First-principles data

| formula | system | functional | remark | Δ⟨E_B(O 1s) − E_B(Ga 2p)⟩ relative to crystalline β-Ga2O3, mean of 8 quenched samples [eV] | mean O 1s minus Ga 2p BE difference, change relative to crystalline β-Ga2O3 (min over 8 quenched samples) [eV] | shift of the mean BE(O 1s) − BE(Ga 2p) versus crystalline β-Ga2O3, maximum over 8 quenched samples [eV] | 1σ variation of the shift in mean ΔBE(O 1s − Ga 2p) across 8 quenched models [eV] | shift in mean E_B(O 1s) − E_B(In 3d) with respect to crystalline In2O3, mean over 8 quenched samples [eV] | shift of the mean BE(O 1s) − BE(In 3d) versus crystalline In2O3, minimum over 8 quenched samples [eV] |
|---|---|---|---|---|---|---|---|---|---|
| amorphous In-Ga-Zn oxide (In:Ga:Zn = 3:2:1) | defect-free | r2SCAN ΔSCF | such values missed their lab check; a learned potential made the glass | -0.36 | -0.42 | -0.28 | 0.05 | 0.09 | 0.01 |